DFT results

Crystal; Space group; System; Functional; Result
Ni3Au2In2; R-3m; (0001) surface, 13.3 Å film; PBEsol; surface energy 1.30 J m⁻²
Cs2MnBr6(110) slab; Fm-3m; film 11.2 angstroms in thickness; HISS; largest local spin magnetic moment μ_spin 3.780 Bohr magnetons
La2Ru2GeSi; P4mm; Al(Si) defect, 1-in-4 replacement; vdW-DF2; density of states within about 0.4 eV of the Fermi energy 0.721 states/eV per atom
SnSi3; P-4m2; Sn(Si) (q = 0) defect (site 3 of 5), Sn-rich limit, 24-atom supercell; PET-OMat-S (machine-learned potential); formation energy 0.51 eV
Sc2MnRh3(100) slab; Cmmm; film 8.7 angstroms in thickness; LDA; "density of states within about 0.2 eV of the Fermi energy 0.609 states/eV per atom; spin polarisation in the vicinity of the Fermi level -12.52 %; largest local spin magnetic moment μ_spin 4.025 Bohr magnetons"
V5Pd7; C2/m; neutral Pd-on-V antisite (next to 8 Pd and 4 V), 36-atom cell, V-rich; PBEsol; formation energy 0.25 eV
InGa6AlN8; F-43m; neutral Cu interstitial, 32-atom cell, from the pure elements; BEEF-vdW; formation energy 4.60 eV
YNi2B2C(100) slab; I4/mmm; film 7.0 angstroms in thickness; PBEsol; E_vac − EF 4.18 eV